Formula	Symmetry	Functional	Result	experiment
CdZnGeSe4	I-4	r2SCAN	minimum optical phonon frequency ω_min at the Γ point (imaginary modes negative) 63.59 cm⁻¹; average high-frequency dielectric constant 6.947; polarization-averaged long-wavelength refractive index 2.636	-
VPO₅	P4/nmm	BEEF-vdW	ΔH_f -2.26 eV atom⁻¹	VPO5 (phase not stated): formation enthalpy -1658.5 kJ/mol (298 K)